{"formula": "Na4H4ClF7", "sg": "No. 8", "xc": "DFT-LDA", "remark": "doubtful: it includes the strain energy of another functional's geometry", "enthalpy of mixing ΔH_mix from the Pnnm end members NaHF2 and NaHCl2 [meV/atom]": 23.44}